Relaxed structures from a DFT study of an ordered alloy with Ti on 1 of 16 Ru sites in Ru (P63/mmc); neutral Ru15Ti cell of symmetry P-6m2, in tension along [0001]

They can include metastable forms, forms that only their symmetry keeps from distorting, and reference structures, such as a clean host or a free molecule. Many lattices were held, and may come from another functional.

The crystal with its guest (Ru15Ti), relaxed in r2SCAN with the lattice free:
{"group": "P-6m2", "cell": {"a": 5.415, "c": 8.57}, "sites": [["Ru", "1b", 0, 0, 0.5], ["Ru", "2i", "2/3", "1/3", 0.2476], ["Ru", "3j", 0.5017, 0.0035, 0], ["Ru", "3k", 0.5032, 0.0064, 0.5], ["Ru", "6n", 0.1675, 0.335, 0.2534], ["Ti", "1a", 0, 0, 0]]}

The crystal with its guest (Ru15Ti), relaxed in r2SCAN with its tensile strain held at 1% and its other strains free:
{"group": "P-6m2", "cell": {"a": 5.402, "c": 8.656}, "sites": [["Ru", "1b", 0, 0, 0.5], ["Ru", "2i", "2/3", "1/3", 0.2474], ["Ru", "3j", 0.5017, 0.0033, 0], ["Ru", "3k", 0.5031, 0.0063, 0.5], ["Ru", "6n", 0.1675, 0.3351, 0.2538], ["Ti", "1a", 0, 0, 0]]}

The crystal with its guest (Ru15Ti), relaxed in r2SCAN with its tensile strain held at 2.5% and its other strains free:
{"group": "P-6m2", "cell": {"a": 5.384, "c": 8.785}, "sites": [["Ru", "1b", 0, 0, 0.5], ["Ru", "2i", "2/3", "1/3", 0.2471], ["Ru", "3j", 0.5015, 0.003, 0], ["Ru", "3k", 0.5029, 0.0059, 0.5], ["Ru", "6n", 0.1677, 0.3354, 0.2545], ["Ti", "1a", 0, 0, 0]]}

The crystal with its guest (Ru15Ti), relaxed in r2SCAN with its tensile strain held at 5% and its other strains free:
{"group": "P-6m2", "cell": {"a": 5.358, "c": 8.999}, "sites": [["Ru", "1b", 0, 0, 0.5], ["Ru", "2i", "2/3", "1/3", 0.2462], ["Ru", "3j", 0.5012, 0.0025, 0], ["Ru", "3k", 0.5026, 0.0051, 0.5], ["Ru", "6n", 0.168, 0.3361, 0.2562], ["Ti", "1a", 0, 0, 0]]}

The crystal with its guest (Ru15Ti), relaxed in r2SCAN with its tensile strain held at 7.5% and its other strains free:
{"group": "P-6m2", "cell": {"a": 5.335, "c": 9.213}, "sites": [["Ru", "1b", 0, 0, 0.5], ["Ru", "2i", "2/3", "1/3", 0.2446], ["Ru", "3j", 0.5008, 0.0017, 0], ["Ru", "3k", 0.5022, 0.0044, 0.5], ["Ru", "6n", 0.1684, 0.3368, 0.2585], ["Ti", "1a", 0, 0, 0]]}

The crystal with its guest (Ru15Ti), relaxed in r2SCAN with its tensile strain held at 10% and its other strains free:
{"group": "P-6m2", "cell": {"a": 5.314, "c": 9.427}, "sites": [["Ru", "1b", 0, 0, 0.5], ["Ru", "2i", "2/3", "1/3", 0.2381], ["Ru", "3j", 0.5003, 0.0007, 0], ["Ru", "3k", 0.5023, 0.0046, 0.5], ["Ru", "6n", 0.1681, 0.3363, 0.2628], ["Ti", "1a", 0, 0, 0]]}

The crystal with its guest (Ru15Ti), relaxed in r2SCAN with its tensile strain held at 15% and its other strains free:
{"group": "P-6m2", "cell": {"a": 5.262, "c": 9.856}, "sites": [["Ru", "1f", "2/3", "1/3", 0.5], ["Ru", "2h", "1/3", "2/3", 0.2205], ["Ru", "3j", 0.1656, 0.3311, 0], ["Ru", "3k", 0.1694, 0.3388, 0.5], ["Ru", "6n", 0.3317, 0.1659, 0.272], ["Ti", "1e", "2/3", "1/3", 0]]}

The crystal with its guest (Ru15Ti), relaxed in r2SCAN with its tensile strain held at 12.5% and its other strains free:
{"group": "P-6m2", "cell": {"a": 5.288, "c": 9.642}, "sites": [["Ru", "1b", 0, 0, 0.5], ["Ru", "2i", "2/3", "1/3", 0.2277], ["Ru", "3j", 0.0008, 0.5004, 0], ["Ru", "3k", 0.5024, 0.0048, 0.5], ["Ru", "6n", 0.1677, 0.3354, 0.2674], ["Ti", "1a", 0, 0, 0]]}

The crystal with its guest (Ru15Ti), relaxed in PBEsol with the lattice free:
{"group": "P-6m2", "cell": {"a": 5.389, "c": 8.54}, "sites": [["Ru", "1b", 0, 0, 0.5], ["Ru", "2i", "2/3", "1/3", 0.2478], ["Ru", "3j", 0.5015, 0.003, 0], ["Ru", "3k", 0.5028, 0.0057, 0.5], ["Ru", "6n", 0.1674, 0.3349, 0.2532], ["Ti", "1a", 0, 0, 0]]}

The crystal with its guest (Ru15Ti), relaxed in PBEsol with its tensile strain held at 1% and its other strains free:
{"group": "P-6m2", "cell": {"a": 5.377, "c": 8.625}, "sites": [["Ru", "1f", "2/3", "1/3", 0.5], ["Ru", "2h", "1/3", "2/3", 0.2477], ["Ru", "3j", 0.1681, 0.3362, 0], ["Ru", "3k", 0.1694, 0.3388, 0.5], ["Ru", "6n", 0.3317, 0.1659, 0.2535], ["Ti", "1e", "2/3", "1/3", 0]]}

The crystal with its guest (Ru15Ti), relaxed in PBEsol with its tensile strain held at 2.5% and its other strains free:
{"group": "P-6m2", "cell": {"a": 5.359, "c": 8.753}, "sites": [["Ru", "1f", "2/3", "1/3", 0.5], ["Ru", "2h", "1/3", "2/3", 0.2474], ["Ru", "3j", 0.168, 0.3359, 0], ["Ru", "3k", 0.1692, 0.3384, 0.5], ["Ru", "6n", 0.3315, 0.1657, 0.2543], ["Ti", "1e", "2/3", "1/3", 0]]}

The crystal with its guest (Ru15Ti), relaxed in PBEsol with its tensile strain held at 5% and its other strains free:
{"group": "P-6m2", "cell": {"a": 5.334, "c": 8.967}, "sites": [["Ru", "1f", "2/3", "1/3", 0.5], ["Ru", "2h", "1/3", "2/3", 0.2466], ["Ru", "3j", 0.1678, 0.3355, 0], ["Ru", "3k", 0.1689, 0.3378, 0.5], ["Ru", "6n", 0.3309, 0.1654, 0.2558], ["Ti", "1e", "2/3", "1/3", 0]]}

The crystal with its guest (Ru15Ti), relaxed in PBEsol with its tensile strain held at 7.5% and its other strains free:
{"group": "P-6m2", "cell": {"a": 5.312, "c": 9.18}, "sites": [["Ru", "1b", 0, 0, 0.5], ["Ru", "2i", "2/3", "1/3", 0.2452], ["Ru", "3j", 0.5008, 0.0016, 0], ["Ru", "3k", 0.5019, 0.0039, 0.5], ["Ru", "6n", 0.1683, 0.3365, 0.258], ["Ti", "1a", 0, 0, 0]]}

The crystal with its guest (Ru15Ti), relaxed in PBEsol with its tensile strain held at 10% and its other strains free:
{"group": "P-6m2", "cell": {"a": 5.29, "c": 9.394}, "sites": [["Ru", "1b", 0, 0, 0.5], ["Ru", "2i", "2/3", "1/3", 0.2392], ["Ru", "3j", 0.5004, 0.0008, 0], ["Ru", "3k", 0.5019, 0.0037, 0.5], ["Ru", "6n", 0.168, 0.3361, 0.2619], ["Ti", "1a", 0, 0, 0]]}

The crystal with its guest (Ru15Ti), relaxed in PBEsol with its tensile strain held at 15% and its other strains free:
{"group": "P-6m2", "cell": {"a": 5.24, "c": 9.821}, "sites": [["Ru", "1f", "2/3", "1/3", 0.5], ["Ru", "2h", "1/3", "2/3", 0.2222], ["Ru", "3j", 0.1658, 0.3315, 0], ["Ru", "3k", 0.1683, 0.3366, 0.5], ["Ru", "6n", 0.3315, 0.1657, 0.2704], ["Ti", "1e", "2/3", "1/3", 0]]}

The crystal with its guest (Ru15Ti), relaxed in PBEsol with its tensile strain held at 12.5% and its other strains free:
{"group": "P-6m2", "cell": {"a": 5.266, "c": 9.607}, "sites": [["Ru", "1b", 0, 0, 0.5], ["Ru", "2i", "2/3", "1/3", 0.2294], ["Ru", "3j", 0.0006, 0.5003, 0], ["Ru", "3k", 0.5017, 0.0034, 0.5], ["Ru", "6n", 0.1677, 0.3355, 0.2662], ["Ti", "1a", 0, 0, 0]]}

The crystal with its guest (Ru15Ti), relaxed in PBEsol with its tensile strain held at 11.25% and its other strains free:
{"group": "P-6m2", "cell": {"a": 5.279, "c": 9.5}, "sites": [["Ru", "1f", "2/3", "1/3", 0.5], ["Ru", "2h", "1/3", "2/3", 0.2339], ["Ru", "3j", 0.1667, 0.3334, 0], ["Ru", "3k", 0.1684, 0.3369, 0.5], ["Ru", "6n", 0.331, 0.1655, 0.264], ["Ti", "1e", "2/3", "1/3", 0]]}

The crystal with its guest (Ru15Ti), relaxed in RPBE with the lattice free:
{"group": "P-6m2", "cell": {"a": 5.477, "c": 8.673}, "sites": [["Ru", "1f", "2/3", "1/3", 0.5], ["Ru", "2h", "1/3", "2/3", 0.2476], ["Ru", "3j", 0.1683, 0.3366, 0], ["Ru", "3k", 0.1698, 0.3396, 0.5], ["Ru", "6n", 0.3316, 0.1658, 0.2534], ["Ti", "1e", "2/3", "1/3", 0]]}

The crystal with its guest (Ru15Ti), relaxed in RPBE with its tensile strain held at 1% and its other strains free:
{"group": "P-6m2", "cell": {"a": 5.465, "c": 8.759}, "sites": [["Ru", "1b", 0, 0, 0.5], ["Ru", "2i", "2/3", "1/3", 0.2474], ["Ru", "3j", 0.5016, 0.0032, 0], ["Ru", "3k", 0.5031, 0.0061, 0.5], ["Ru", "6n", 0.1676, 0.3352, 0.2538], ["Ti", "1a", 0, 0, 0]]}

The crystal with its guest (Ru15Ti), relaxed in RPBE with its tensile strain held at 2.5% and its other strains free:
{"group": "P-6m2", "cell": {"a": 5.447, "c": 8.889}, "sites": [["Ru", "1b", 0, 0, 0.5], ["Ru", "2i", "2/3", "1/3", 0.2471], ["Ru", "3j", 0.5015, 0.0029, 0], ["Ru", "3k", 0.5029, 0.0058, 0.5], ["Ru", "6n", 0.1677, 0.3354, 0.2545], ["Ti", "1a", 0, 0, 0]]}

The crystal with its guest (Ru15Ti), relaxed in RPBE with its tensile strain held at 5% and its other strains free:
{"group": "P-6m2", "cell": {"a": 5.422, "c": 9.106}, "sites": [["Ru", "1f", "2/3", "1/3", 0.5], ["Ru", "2h", "1/3", "2/3", 0.2462], ["Ru", "3j", 0.1678, 0.3357, 0], ["Ru", "3k", 0.1691, 0.3383, 0.5], ["Ru", "6n", 0.3307, 0.1654, 0.2562], ["Ti", "1e", "2/3", "1/3", 0]]}

The crystal with its guest (Ru15Ti), relaxed in RPBE with its tensile strain held at 7.5% and its other strains free:
{"group": "P-6m2", "cell": {"a": 5.399, "c": 9.323}, "sites": [["Ru", "1f", "2/3", "1/3", 0.5], ["Ru", "2h", "1/3", "2/3", 0.2447], ["Ru", "3j", 0.1675, 0.335, 0], ["Ru", "3k", 0.1688, 0.3375, 0.5], ["Ru", "6n", 0.3301, 0.1651, 0.2585], ["Ti", "1e", "2/3", "1/3", 0]]}

The crystal with its guest (Ru15Ti), relaxed in RPBE with its tensile strain held at 10% and its other strains free:
{"group": "P-6m2", "cell": {"a": 5.378, "c": 9.54}, "sites": [["Ru", "1b", 0, 0, 0.5], ["Ru", "2i", "2/3", "1/3", 0.2381], ["Ru", "3j", 0.5004, 0.0008, 0], ["Ru", "3k", 0.5022, 0.0045, 0.5], ["Ru", "6n", 0.1681, 0.3362, 0.2629], ["Ti", "1a", 0, 0, 0]]}

The crystal with its guest (Ru15Ti), relaxed in RPBE with its tensile strain held at 15% and its other strains free:
{"group": "P-6m2", "cell": {"a": 5.328, "c": 9.973}, "sites": [["Ru", "1b", 0, 0, 0.5], ["Ru", "2i", "2/3", "1/3", 0.2212], ["Ru", "3j", 0.0019, 0.5009, 0], ["Ru", "3k", 0.5023, 0.0046, 0.5], ["Ru", "6n", 0.1673, 0.3347, 0.2717], ["Ti", "1a", 0, 0, 0]]}

The crystal with its guest (Ru15Ti), relaxed in RPBE with its tensile strain held at 12.5% and its other strains free:
{"group": "P-6m2", "cell": {"a": 5.353, "c": 9.757}, "sites": [["Ru", "1f", "2/3", "1/3", 0.5], ["Ru", "2h", "1/3", "2/3", 0.2282], ["Ru", "3j", 0.1664, 0.3328, 0], ["Ru", "3k", 0.1689, 0.3378, 0.5], ["Ru", "6n", 0.3313, 0.1657, 0.2674], ["Ti", "1e", "2/3", "1/3", 0]]}
